Simulation summary

[PBEsol] a single Ni adatom on one layer of pseudomorphic Ni on Ru(0001) (remark: it's partly embedded in the top layer; the added element's arrangement is assumed): distance to the nearest Ni atom (at its lowest site) = 2.17 Å, height above the clean surface's outermost atom (at its lowest site) = 0.59 Å, Bader charge (at its lowest site) = -0.06 e, magnitude of its Hirshfeld spin moment (at its lowest site) = 0.40 μB
[r²SCAN+rVV10] pseudomorphic Ni/Cu(100): biaxial misfit strain (positive if stretched) (against its own fcc (100)) = 2.7 %
[LAK on r²SCAN geometries] amorphous 4:2:3 indium-gallium-zinc oxide, hydroxyl's O at interstitial H (charge +1) (remark: such values missed their lab check; a learned potential made the glass; some sites aren't minima in HSE06; some sites include a lasting rearrangement of the glass): size of the quadrupole coupling C_Q of ¹⁷O (mean over 23 sites) = 5.44 MHz, size of the quadrupole coupling C_Q of ¹⁷O (lowest of 23 sites) = 3.60 MHz, size of the quadrupole coupling C_Q of ¹⁷O (highest of 23 sites) = 7.01 MHz, scatter (1σ) of the size of the quadrupole coupling C_Q of ¹⁷O (over 23 sites) = 1.06 MHz, size of the quadrupole coupling C_Q of ¹⁷O (mean over the 6 sites where it's bonded to 2 In and 1 Zn) = 5.01 MHz, size of the quadrupole coupling C_Q of ¹⁷O (mean over the 3 sites where it's bonded to 3 In) = 6.15 MHz
[ωB97M-V/C-PCM//B3LYP-D4] the aqueous cleavage of the Si-O bond of Si(OH)3-OTi(OH)3 (a cluster model of a silicate of Ti) by HF2⁻, 3 further explicit waters, etchant at 1 mol/L, associative path (remark: this method missed its lab check; includes the metal's uptake of water; the metal may hold too few waters; forms with a further bridge, which can be much lower, were left out): Gibbs energy of the reactant complex relative to the separated reactants (25 °C) = -7.2 kJ/mol, Gibbs energy of the first transition state relative to the separated reactants (Si-F forms and H transfer, 25 °C) = 42.5 kJ/mol, Gibbs energy of the intermediate relative to the separated reactants (adduct, 25 °C) = 13.7 kJ/mol, Gibbs energy of the second transition state relative to the separated reactants (Si-O breaks, 25 °C) = 37.6 kJ/mol, Gibbs energy of the product complex relative to the separated reactants (25 °C) = 4.8 kJ/mol
[transition-state theory on HSE06-D3(BJ)//r²SCAN+rVV10] H-terminated 4H-SiC(000-1), reaction Al(CH3)3(g) + H* → Al(CH3)2* + CH4(g) (exchange with a surface group; the two bonds swap partners) at a surface C atom, lateral cell size 0.98 nm² (remark: not checked against measurements): log10 of the rate of crossing the barrier in s⁻¹ (from the gas at 1 Torr, per free site, 1100 °C) = -3.4, log10 of the rate of crossing the barrier in s⁻¹ (from the gas at 1 Torr, per free site, 1350 °C) = -2.8, log10 of the rate of crossing the barrier in s⁻¹ (from the gas at 1 Torr, per free site, 1600 °C) = -2.4, log10 of the rate constant of crossing the barrier in s⁻¹ (from the adsorbed state, 1100 °C) = 5.9, log10 of the rate constant of crossing the barrier in s⁻¹ (from the adsorbed state, 1350 °C) = 6.6, log10 of the rate constant of crossing the barrier in s⁻¹ (from the adsorbed state, 1600 °C) = 7.2
[ωB97X-D3(BJ)] gaseous BOCl, name: chlorooxoboron: B-O distance = 1.205 Å, B-Cl distance = 1.687 Å, Cl-B-O angle = 180 degrees
[LDA] 3-layer stack of α-In2Se3 (fourfold side down) in AbBcA BcCaB CaAbC stacking, registry given bottom first, anions in caps (remark: not checked against measurements): lattice constant (fixed at the lone layer's) = 3.982 Å
[PBE0-D3(BJ)//ωB97X-D3(BJ)] gaseous PhNO2, name: nitrobenzene: vertical ionization energy = 9.97 eV, adiabatic ionization energy = 9.74 eV
[rev-vdW-DF2] Zn(hfac) adsorbed on Rh(111), hfac: hexafluoroacetylacetonate (remark: this method missed its lab check): formation energy (against Zn(s), H2O(g), CH4(g), HF(g) and H2(g)) = 7.65 eV
[harmonic transition-state theory on optB88-vdW//rev-vdW-DF2] the reaction SiH2I* → SiH2* + I* on Si-terminated Mo3Si(110) (remark: the same calculation in rev-vdW-DF2 missed its lab check on barriers): log10 of the forward rate constant in s⁻¹ (200 °C) = 10.7, log10 of the forward rate constant in s⁻¹ (300 °C) = 11.0, log10 of the forward rate constant in s⁻¹ (400 °C) = 11.3, log10 of the backward rate constant in s⁻¹ (300 °C, per site at unit coverages) = 8.3
[r²SCAN + T-matrix and Boltzmann transport] zinc-blende GaP (F-43m), F on P's site, neutral, F relaxed off the site, like an interstitial beside a vacancy, 1e20 defects/cm³ (remark: this method missed its lab check): lattice thermal conductivity at 200 K = 45.5 W/(m K), lattice thermal conductivity at 400 K = 25.7 W/(m K), lattice thermal conductivity at 600 K = 18.8 W/(m K)
[r²SCAN+rVV10] methylated amorphous SiO2 (a model of SiOCH), with 2.8 Si-CH3 and 1.4 OH per nm², carrying the product of O-H* + Ru(PhEt)(Et-chd) → O-Ru(PhEt)(Et-chd·H)*, reaction Ru(PhEt)(Et-chd·H)* + H2 → RuH(PhEt)* + Et-chd·H2, 1.45 nm² cell (remark: not checked against measurements; one patch of a glass that a learned potential made; the slab may have a lower form): reaction energy (from the separated reactants to the adsorbed products) = -1.04 eV, reaction energy (from the separated reactants to the separated products) = 0.29 eV, desorption energy of the gaseous product = 1.33 eV
[ωB97M-V//ωB97X-D3(BJ)] reaction AlH(AsH3)⁺(g) → Al(AsH3)(g) + H⁺(g) (remark: not checked against measurements): dissociation energy at 0 K = 9.44 eV
[r²SCAN+rVV10//rev-vdW-DF2] cleavage of adsorbed SiH2I2 into adsorbed SiHI2 and one H adatom on the Si-terminated (021) face of TiSi2 in the C49 structure (lattice constants ordered a < c < b) (remark: the same calculation in rev-vdW-DF2 missed its lab check; it probably has a faster way to split; the saddle is mainly another motion than the bond's breaking; further bonds break past the saddle): activation barrier from the adsorbed reactant = 0.19 eV, energy of the transition state relative to the gas-phase reactant = -0.29 eV
[r²SCAN] Si(111), with one H on each top Si atom, then modified (added H: 10.4 per nm²), recoil ejection of SiH2 from the surface, whole SiH2 group kicked along the outward surface normal, 2 Si–Si bonds to the surface, group's Si atom 1.48 Å below the topmost atom, 1.15 nm² cell, 0 K (remark: Bader's method divides the host's own bonds unreliably): Bader charge of the kicked Si (before the kick) = 1.36 e, mean Bader charge of the Si bonded to it (before the kick) = 0.49 e
[rev-vdW-DF2] the reaction SiH2Cl2* → SiHCl2* + H* on Co/Si-terminated CoSi(100) precovered with 20.5 Co per nm², 1.17 nm² cell (remark: this method missed its lab check on clean surfaces' barriers; an adsorbed state may be short-lived; the saddle is mainly another motion than the bond's breaking; further bonds break past the saddle): reverse activation barrier from the separately adsorbed products = 2.26 eV
[r²SCAN with a full core hole] low-density amorphous InGaZnO4 (5.53 g/cm³), O atom (neighbours Ga at 1.85 Å (which has 4 O), In at 2.07 Å (4 O), In at 2.16 Å (5 O); 2.84 Å from the defect) at an O vacancy (charge +2; the missing O was bonded to 1 In, 1 Ga and 1 Zn; nearest metals Ga at 1.8 Å, Zn at 1.8 Å, In at 2.2 Å, Zn at 2.8 Å and Zn at 3.3 Å), broadened by 1 eV, energy scale aligned to the experimental peak of ZnO (remark: such values missed their lab check; a learned potential made the glass): onset of the O K-edge absorption (where the cross-section reaches 0.25 Mb) = 531.25 eV, centroid of the O K-edge absorption (over 528 to 548 eV) = 538.59 eV, peak energy of the O K-edge absorption (1st of 4 peaks) = 532.9 eV, peak energy of the O K-edge absorption (2nd of 4 peaks) = 537.8 eV, peak energy of the O K-edge absorption (3rd of 4 peaks) = 540.6 eV, peak energy of the O K-edge absorption (4th of 4 peaks) = 544.5 eV
[HSE06 on r²SCAN geometries] amorphous 2:3:1 indium-gallium-zinc oxide, O atom (bonded to 2 In and 2 Ga; 3.30 Å from the defect) at an O vacancy (charge 0; the missing O was bonded to 1 In, 1 Ga and 1 Zn; nearest metals Ga at 1.4 Å, Zn at 2.0 Å, In at 2.0 Å, In at 3.3 Å and Zn at 3.4 Å) (remark: such values missed their lab check; a learned potential made the glass): quadrupole coupling C_Q of ¹⁷O = 1.94 MHz
[r²SCAN] tetragonal (P42/nmc) ZrO2 with La on 12.5% of the cation sites and compensating vacancies on 3.12% of the O sites, with the dopants clustered on neighbouring sites, stress-free, Zr28La4O62 cell (remark: not checked against measurements; the tetragonal cell is distorted, and is tetragonal only on average): mean optical permittivity = 4.93
[transition-state theory with Eckart tunneling on ωB97M-V//ωB97X-D3(BJ)] the gas-phase reaction MoOCl4 + SiH(OSiH3)3 → MoH(OSi(OSiH3)3)Cl4, second reactant: a molecular model of a hydride; surface modeled: silica (remark: not checked against measurements): log10 of the reaction probability per collision (100 °C, high-pressure limit) = -18.9, log10 of the reaction probability per collision (200 °C, high-pressure limit) = -16.3, log10 of the reaction probability per collision (300 °C, high-pressure limit) = -14.6, log10 of the reaction probability per collision (400 °C, high-pressure limit) = -13.4
[harmonic transition-state theory on optB88-vdW//rev-vdW-DF2] surface dissociation step SiH2Cl* + * → SiHCl* + H* on Ni/Si-terminated NiSi(111) (remark: the same calculation in rev-vdW-DF2 missed its lab check on barriers): log10 of the forward rate constant in s⁻¹ (200 °C) = 6.7, log10 of the forward rate constant in s⁻¹ (300 °C) = 7.8, log10 of the forward rate constant in s⁻¹ (400 °C) = 8.5, log10 of the backward rate constant in s⁻¹ (300 °C, per site at unit coverages) = 4.2
[LC-ωPBE-D3(BJ)/SMD//B3LYP-D4] the aqueous cleavage of the Ta-O bond of TaO(OH)2-OTaO(OH)2 (a cluster model of Ta2O5) by water (helped by NH3), 3 further explicit waters, etchant at 1 mol/L, hydrolysis (remark: this method missed its lab check; rough, as its top isn't a saddle; the metal has fewer neighbors than in many solids, so may react far more easily than its film; the metal may hold too few waters; ωB97M-V's barriers on metals are below measured ones; forms with a further bridge, which can be much lower, were left out): Gibbs energy barrier at 25 °C (largest rise from the reactants or any minimum reached first) = 62.5 kJ/mol, log10 of the Eyring rate per bond in s⁻¹ (25 °C, 1 mol/L of etchant) = 1.8
[B3LYP-D4/C-PCM] the second intermediate in the aqueous cleavage of the Si-O bond of Si(OH)3-OHf(OH)3 (a cluster model of a silicate of Hf) by HF with H3O⁺, 3 further explicit waters, etchant at 1 mol/L, its parts already together, associative path; at this point: adduct: Si-O distance (bond to the leaving group) = 1.842 Å, Si-F distance (new bond) = 1.709 Å, angle between the new bond and the bond to the leaving group = 180 degrees
[ωB97M-V//ωB97X-D3(BJ)] gas-phase ion-pair formation e⁻ + MoO2EtCl → MoO2Cl⁻ + C2H5⁺ + e⁻ (remark: not checked against measurements; unsure, as CCSD(T) disagrees; a ground state's spin is unsure): thermochemical threshold energy at 0 K = 8.21 eV